When a (100)-oriented surface of MgAg₅ (Cmmm) is calculated with r²SCAN, the work function is 4.00 eV.

We ran r²SCAN on the (0001) surface of Zr2CS MAX phase (P63/mmc) and found that its work function is 5.11 eV.